Computed values

- PuRb$_2$Si$_3$O$_9$ (P6$_3$/m, #176): r2SCAN+U mean net atomic charge of Rb from Bader analysis 0.89 e, mean net atomic charge of Pu from Bader analysis 2.63 e, mean net atomic charge of Si from Bader analysis 3.32 e, mean net atomic charge of O from Bader analysis -1.60 e